Simulation summary

Crystal & Space group & System & Functional & Remark & Tr(κ$_L$)/3 at 300 K from DFT (r2SCAN) and the Boltzmann transport equation [W/(m·K)] & Lattice thermal conductivity along the least conductive direction at 300 K (BTE, r2SCAN) [W/(m·K)] & Lattice thermal conductivity anisotropy ratio κ$_{max}$/κ$_{min}$ at 300 K (BTE, r2SCAN) & lab value \\
\hline
intermetallic Ti$_2$NbTl & P4/mmm, #123 & temperature: 300 & Boltzmann equation in r²SCAN & without scattering by electrons; metallic, and in good metals electrons carry most of the heat; the lattice part leaves out scattering by electrons, so may be too high & 7.92 & 4.82 & 1.96 & - \\
alpha-MoSi2 & I4/mmm & temperature: 300 & Boltzmann equation in r²SCAN & without scattering by electrons; metallic, and in good metals electrons carry most of the heat; the lattice part leaves out scattering by electrons, so may be too high & 39.64 & 36.26 & 1.28 & thermal conductivity 49 W/(m K) (tetragonal) \\